{"formula": "ZrNbF6", "sg": "I4/mmm", "xc": "PBEsol", "theoretical density [g/cm^3]": 3.508, "nearest-neighbor distance averaged over all atoms [Å]": 2.065, "cell length a [Å]": 5.841, "c [Å]": 8.270, "⟨dNN⟩ (Nb site, 6-fold coordination) [Å]": 2.067}
{"formula": "IrCo2Si6", "sg": "P-3m1", "xc": "r2SCAN", "theoretical density [g/cm^3]": 6.596, "nearest-neighbor distance averaged over all atoms [Å]": 2.294, "cell length a [Å]": 3.819, "c [Å]": 9.539, "⟨dNN⟩ (Ir site, 8-fold coordination) [Å]": 2.446}
{"formula": "Sr6SiGeO2", "sg": "Pmma", "case": "Pmma configuration, 67% heteroatomic pairs", "xc": "PBE", "theoretical density [g/cm^3]": 4.170, "nearest-neighbor distance averaged over all atoms [Å]": 2.688, "cell length a [Å]": 10.17, "lattice parameter b [Å]": 7.160, "c [Å]": 7.201}
{"formula": "PbSnHfNbO6", "sg": "F-43m", "xc": "PBEsol", "theoretical density [g/cm^3]": 8.562, "nearest-neighbor distance averaged over all atoms [Å]": 2.182, "cell length a [Å]": 8.133, "⟨dNN⟩ (Nb site, 6-fold coordination) [Å]": 2.001}
{"formula": "InN (indium nitride)", "sg": "P-6m2", "observed": "InN (hexagonal, P63mc): density = 6.88 g/cm³ (298 K)", "xc": "PBE+D3(BJ)", "theoretical density [g/cm^3]": 6.756, "nearest-neighbor distance averaged over all atoms [Å]": 2.098, "cell length a [Å]": 3.634, "c [Å]": 5.537, "shortest interatomic distance involving In [Å]": 2.098}
{"formula": "Ti2PdPtSi4", "sg": "Pm", "xc": "PBEsol", "theoretical density [g/cm^3]": 6.979, "nearest-neighbor distance averaged over all atoms [Å]": 2.457, "cell length a [Å]": 5.419, "lattice parameter b [Å]": 3.726, "c [Å]": 6.006, "conventional-cell β [degrees]": 90.84}
{"formula": "Y2Ga3N5", "sg": "I4/mmm", "xc": "PBEsol", "theoretical density [g/cm^3]": 6.442, "nearest-neighbor distance averaged over all atoms [Å]": 2.031, "cell length a [Å]": 3.315, "c [Å]": 21.44, "⟨dNN⟩ (Ga site, 6-fold coordination) [Å]": 2.232}
{"formula": "RuFe3Sn4", "sg": "R3", "xc": "PBEsol", "theoretical density [g/cm^3]": 9.642, "nearest-neighbor distance averaged over all atoms [Å]": 2.603, "cell length a [Å]": 7.120, "c [Å]": 8.748, "⟨dNN⟩ (Sn site, 13-fold coordination) [Å]": 2.896}
{"formula": "FeS", "sg": "R-3m", "observed": "FeS (troilite, P-62c): density = 4.7 g/cm³ (specific gravity of mineral)", "xc": "PBEsol", "theoretical density [g/cm^3]": 5.579, "nearest-neighbor distance averaged over all atoms [Å]": 2.380, "cell length a [Å]": 3.111, "c [Å]": 9.369, "⟨dNN⟩ (Fe site, 6-fold coordination) [Å]": 2.380}
{"formula": "HgBiO2", "sg": "P4mm", "xc": "PBE+D3(BJ)", "theoretical density [g/cm^3]": 10.22, "nearest-neighbor distance averaged over all atoms [Å]": 2.293, "cell length a [Å]": 3.987, "c [Å]": 4.512, "⟨dNN⟩ (Hg site, 4-fold coordination) [Å]": 2.403}
{"formula": "CrFeI4", "sg": "Cm", "xc": "rev-vdW-DF2", "theoretical density [g/cm^3]": 5.502, "nearest-neighbor distance averaged over all atoms [Å]": 2.786, "cell length a [Å]": 7.029, "lattice parameter b [Å]": 3.961, "c [Å]": 13.35, "conventional-cell β [degrees]": 91.82}
{"formula": "NaCl-type cerium monotelluride", "case": "+1.5% equibiaxial strain in (001)", "xc": "PBEsol", "theoretical density [g/cm^3]": 7.135, "nearest-neighbor distance averaged over all atoms [Å]": 3.114, "shortest Ce–X distance (X in the first shell) [Å]": 3.114, "first-shell Ce bond distance (max.) [Å]": 3.163, "lattice strain perpendicular to the (001) planes [%]": -0.067}
{"formula": "CaCu5-type ThNi5", "observed": "a = 4.921 Å (CaCu5 type, X-ray diffraction)", "xc": "PBEsol", "theoretical density [g/cm^3]": 10.79, "nearest-neighbor distance averaged over all atoms [Å]": 2.484, "cell length a [Å]": 4.870, "c [Å]": 3.935, "first-shell ⟨d⟩ at the Ni site [Å]": 2.424}
{"formula": "NaCuH2Se2", "sg": "Pccm", "xc": "PBE", "theoretical density [g/cm^3]": 3.340, "nearest-neighbor distance averaged over all atoms [Å]": 1.908, "lattice parameter b [Å]": 6.531, "c [Å]": 6.725, "first-shell ⟨d⟩ at the Se site [Å]": 1.496}
{"formula": "A15 Ti3Sb", "case": "-0.8% [001] uniaxial strain", "xc": "PBE", "theoretical density [g/cm^3]": 6.227, "nearest-neighbor distance averaged over all atoms [Å]": 2.674, "shortest Sb–X distance (X in the first shell) [Å]": 2.902, "first-shell Sb bond distance (max.) [Å]": 2.921, "mean transverse strain ε_trans [%]": 0.229}
{"formula": "AlLuO3", "sg": "P-3m1", "observed": "AlLuO3 (perovskite, Pnma): density = 8.34 g/cm³ (single crystal)", "xc": "PBE", "theoretical density [g/cm^3]": 7.601, "nearest-neighbor distance averaged over all atoms [Å]": 2.079, "cell length a [Å]": 3.298, "c [Å]": 11.59, "⟨dNN⟩ (Al site, 7-fold coordination) [Å]": 2.152}
{"formula": "Al2SeS", "sg": "P-6m2", "xc": "PBE+D3(BJ)", "theoretical density [g/cm^3]": 2.981, "nearest-neighbor distance averaged over all atoms [Å]": 2.382, "cell length a [Å]": 3.638, "c [Å]": 16.04, "⟨dNN⟩ (Al site, 4-fold coordination) [Å]": 2.429}
{"formula": "ZrSiGe2", "sg": "P3m1", "xc": "PBEsol", "theoretical density [g/cm^3]": 4.383, "nearest-neighbor distance averaged over all atoms [Å]": 2.480, "cell length a [Å]": 4.024, "c [Å]": 7.147, "⟨dNN⟩ (Zr site, 4-fold coordination) [Å]": 2.627}
{"formula": "SiGe", "sg": "R3m", "xc": "PBEsol", "theoretical density [g/cm^3]": 3.930, "nearest-neighbor distance averaged over all atoms [Å]": 2.383, "cell length a [Å]": 3.921, "c [Å]": 47.95, "⟨dNN⟩ (Si site, 4-fold coordination) [Å]": 2.389}
{"formula": "CrMoO6", "sg": "P4mm", "xc": "PBEsol", "theoretical density [g/cm^3]": 3.769, "nearest-neighbor distance averaged over all atoms [Å]": 1.710, "cell length a [Å]": 5.062, "c [Å]": 4.194, "⟨dNN⟩ (Cr site, 5-fold coordination) [Å]": 1.739}
{"formula": "MgGaP2C2", "sg": "Pmm2", "xc": "PBEsol", "theoretical density [g/cm^3]": 2.925, "nearest-neighbor distance averaged over all atoms [Å]": 1.915, "cell length a [Å]": 2.580, "lattice parameter b [Å]": 4.409, "c [Å]": 8.982, "⟨dNN⟩ (Ga site, 6-fold coordination) [Å]": 2.584}
{"formula": "LiAgSbNi3O8", "sg": "R3m", "xc": "PBEsol", "theoretical density [g/cm^3]": 5.956, "nearest-neighbor distance averaged over all atoms [Å]": 1.954, "cell length a [Å]": 5.888, "c [Å]": 15.06, "⟨dNN⟩ (Sb site, 6-fold coordination) [Å]": 2.023}
{"formula": "WCo2Al", "sg": "P4/mmm", "xc": "PBE", "theoretical density [g/cm^3]": 11.07, "nearest-neighbor distance averaged over all atoms [Å]": 2.503, "cell length a [Å]": 2.731, "c [Å]": 6.613, "⟨dNN⟩ (W site, 12-fold coordination) [Å]": 2.661}
{"formula": "Cd4Pb2SeS5", "sg": "P3m1", "xc": "PBEsol", "theoretical density [g/cm^3]": 5.441, "nearest-neighbor distance averaged over all atoms [Å]": 2.602, "cell length a [Å]": 4.188, "c [Å]": 22.17, "⟨dNN⟩ (Pb site, 4-fold coordination) [Å]": 2.821}
{"formula": "δ-TiCu", "observed": "a = 3.14, c = 2.856 Å (δ, L1_0); TiCu (amorphous): density = 6.25 g/cm³", "xc": "PBE", "theoretical density [g/cm^3]": 6.443, "nearest-neighbor distance averaged over all atoms [Å]": 2.723, "cell length a [Å]": 2.739, "c [Å]": 3.828, "⟨dNN⟩ (Cu site, 12-fold coordination) [Å]": 2.728}
{"formula": "InBP2", "sg": "R3m", "xc": "PBEsol", "theoretical density [g/cm^3]": 4.359, "nearest-neighbor distance averaged over all atoms [Å]": 2.118, "cell length a [Å]": 3.629, "c [Å]": 18.80, "⟨dNN⟩ (In site, 4-fold coordination) [Å]": 2.451}
{"formula": "Hg4S2SeTe", "sg": "P1", "case": "P1 configuration, 50% heteroatomic pairs", "xc": "PBEsol", "theoretical density [g/cm^3]": 7.812, "nearest-neighbor distance averaged over all atoms [Å]": 2.593, "cell length a [Å]": 7.494, "lattice parameter b [Å]": 8.622, "c [Å]": 8.640}
{"formula": "Co5Ag6Al", "sg": "P3m1", "xc": "PBE", "theoretical density [g/cm^3]": 9.004, "nearest-neighbor distance averaged over all atoms [Å]": 2.639, "cell length a [Å]": 2.763, "c [Å]": 27.03, "⟨dNN⟩ (Al site, 12-fold coordination) [Å]": 2.807}
{"formula": "AlBAsSb", "sg": "R3m", "xc": "PBE", "theoretical density [g/cm^3]": 4.595, "nearest-neighbor distance averaged over all atoms [Å]": 2.250, "cell length a [Å]": 3.883, "c [Å]": 19.46, "⟨dNN⟩ (Al site, 4-fold coordination) [Å]": 2.496}
{"formula": "InGa2P3", "sg": "P3m1", "xc": "PBEsol", "theoretical density [g/cm^3]": 4.406, "nearest-neighbor distance averaged over all atoms [Å]": 2.380, "cell length a [Å]": 3.945, "c [Å]": 9.708, "⟨dNN⟩ (P site, 4-fold coordination) [Å]": 2.421}
{"formula": "NaLiCu2Se2", "sg": "Immm", "xc": "PBEsol", "theoretical density [g/cm^3]": 3.490, "nearest-neighbor distance averaged over all atoms [Å]": 2.396, "cell length a [Å]": 5.480, "lattice parameter b [Å]": 10.12, "c [Å]": 10.81, "first-shell ⟨d⟩ at the Se site [Å]": 2.473}
{"formula": "TaPtS4", "sg": "P2/m", "xc": "PBE+D3(BJ)", "theoretical density [g/cm^3]": 7.310, "nearest-neighbor distance averaged over all atoms [Å]": 2.428, "cell length a [Å]": 5.480, "lattice parameter b [Å]": 3.498, "c [Å]": 5.976, "conventional-cell β [degrees]": 90.47}